- SrPtWO6 (space group P312), neutral F interstitial defect, 27-site supercell, all Δμ = 0 relative to the elemental phases: HSE defect formation enthalpy ΔH_f -0.21 eV
- Sb2SSeTe (space group P1), neutral vacant S site (site 1 of 3), 30-site supercell, all Δμ = 0 relative to the elemental phases: MACE-MPA-0+D3(BJ) (machine-learned potential) defect formation enthalpy ΔH_f 1.17 eV
- SnSCNF (space group Pnma), neutral vacant S site, 40-site supercell, all Δμ = 0 relative to the elemental phases: r2SCAN+rVV10 (remark: doubtful: it includes the strain energy of another functional's geometry) defect formation enthalpy ΔH_f 1.42 eV
- CaRh2O6 (space group P-31m), neutral Rh interstitial, 27-site supercell, all Δμ = 0 relative to the elemental phases: r²SCAN defect formation enthalpy ΔH_f -1.98 eV